tetragonal MgHfAu4Zn2 in P4/mmm, tetragonal / GGA-PBEsol (remark: without LO-TO splitting) / highest optical phonon frequency at Γ 245 1/cm
tetragonal MgIn2SnAs4 in I-42m, tetragonal, (001)-plane biaxial strain: +1% / HSE (remark: without LO-TO splitting) / highest optical phonon frequency at Γ 281 1/cm
trigonal Zr3NbSi2C2 in P3m1, trigonal / PET-OMat-S (machine-learned potential) (remark: without LO-TO splitting) / highest optical phonon frequency at Γ 575 1/cm
B2 RhGa / AM05 (remark: without LO-TO splitting) / highest optical phonon frequency at Γ 198 1/cm
PbCdSn2Se4 in P2/m, +1.6% biaxial strain in the (001) plane, other dimensions held / GGA-PBEsol (remark: without LO-TO splitting) / highest optical phonon frequency at Γ 146 1/cm
NaHTe in P21/m / optB88-vdW (remark: without LO-TO splitting) / highest optical phonon frequency at Γ 1945 1/cm
MgAcGeBr in R-3m / r2SCAN+D3(BJ) (remark: without LO-TO splitting) / highest optical phonon frequency at Γ 281 1/cm
hexagonal ZrCuIn in P6_3mc, hexagonal / r²SCAN (remark: without LO-TO splitting) / highest optical phonon frequency at Γ 215 1/cm